4H-SiC(11-20) with an overlayer of SiO2, Si atom (bonded to 1 N at 1.76 Å, 1 O at 1.79 Å and 2 C at 1.80 to 1.82 Å; bonded to the added N; 0.9 Å into the 4H-SiC from the interface) at N on C's site with added H (charge +2; 0.5 Å into the 4H-SiC from the interface) in a stack by r²SCAN ΔSCF on HSE06 geometries (remark: atoms' shifts narrowly missed their lab check; one small model of the interface; the frozen core made Si's shifts 12% too large in test molecules) → Si 2p binding energy shift with respect to the average in the interior of defect-free 4H-SiC 2.71 eV
non-crystalline HfO2 layer over a non-crystalline SiO2 underlayer, Si atom (bonded to 4 O at 1.61 to 1.66 Å; bonded to the added O; 0.9 Å into the amorphous SiO2 from the interface) at interstitial O (charge -2; 0.3 Å into the amorphous SiO2 from the interface) in a stack by r²SCAN ΔSCF on HSE06 geometries (remark: atoms' shifts narrowly missed their lab check; one small model of the interface; includes a wider rearrangement of the stack; atoms move off their sites; the frozen core made Si's shifts 12% too large in test molecules) → Si 2p binding energy shift relative to the average inside the defect-free amorphous SiO2 -0.42 eV